Simulation summary

Formula	Space group	Case	Theory	Remark	Defect formation energy [eV]
MnCsAs	P4/nmm, No. 129	Mn(As)[0], 24-atom supercell, referenced to the pure elements	LDA	doubtful: it includes the strain energy of another functional's geometry	4.7